HISS predicts that a vacancy of N in BN (F-43m) (net spin 0 μB at charge +1 and 1 μB at charge 0) (remark: this method missed its lab check) has a transition level above valence band (+1/0) of 5.24 eV and a transition level below conduction band (+1/0) of 1.41 eV. G₀W₀@r2SCAN + r2SCAN+rVV10 relaxation energies predicts that Au incorporated on the In sublattice (Au_In) in indium aluminum arsenide (In3AlAs4) (P-43m) (ordered alloy) (remark: spin-orbit coupling matters here, and is left out; less sure for a partly filled d or f shell; not converged with the cell's size; not checked against measurements) has a transition level above valence band (0/-1) of 0.64 eV. DD-RSH-CAM gives Cr incorporated on the In sublattice (Cr_In) in indium aluminum phosphide (InAl3P4) (P-43m) (ordered alloy) (remark: less sure for a partly filled d or f shell; this method missed its lab check) a transition level above valence band (+1/0) of 0.24 eV, a transition level below conduction band (+1/0) of 2.31 eV, a transition level above valence band (0/-1) of 1.05 eV and a transition level below conduction band (0/-1) of 1.50 eV. G₀W₀@r2SCAN + r2SCAN relaxation energies gives Pb incorporated on the Ga sublattice (Pb_Ga) in gallium aluminum phosphide (Ga3AlP4) (P-43m) (ordered alloy) (remark: spin-orbit coupling matters here, and is left out; not converged with the cell's size; not checked against measurements) a transition level above valence band (+1/0) of 1.76 eV and a transition level above valence band (0/-1) of 2.17 eV. HISS predicts that a substitutional S impurity (S_C) in cubic diamond (C) (μ_tot(q = +1) = 1 μB, μ_tot(q = 0) = 0 μB) (remark: this method missed its lab check) has a transition level above valence band (+1/0) of 4.30 eV and a transition level below conduction band (+1/0) of 1.72 eV. G₀W₀@r2SCAN + r2SCAN relaxation energies gives K at an interstitial site (K_i) in B4C (Cm) (remark: a lower state may be missing; the carriers may be the host's own; the host's gap may be too narrow; not converged with the cell's size; not checked against measurements) a transition level above valence band (+1/0) of 2.62 eV. DD-r2SCAN predicts that a vacancy–Be defect pair (Vac_O–Be_Ga) in beta-Ga2O3 (Ga site with 6 O neighbours at a mean 2.00 Å and O site with 3 Ga neighbours at a mean 1.87 Å, magnetic moment 1 μ_B at q = 0 and 0 μ_B at q = -1, metastable configuration at q = 0) (remark: one charge is never the lowest (negative U)) has a transition level above valence band (0/-1) of 3.15 eV and a transition level below conduction band (0/-1) of 2.39 eV. DD-RSH-CAM gives Pt incorporated on the Be sublattice (Pt_Be) in wurtzite BeO (P6_3mc) (remark: spin-orbit coupling matters here, and is left out; less sure for a partly filled d or f shell; the carriers may be the host's own; a charge may not be stable; the host's gap may be too wide) a transition level above valence band (+3/+2) of 0.77 eV and a transition level below conduction band (+3/+2) of 10.89 eV.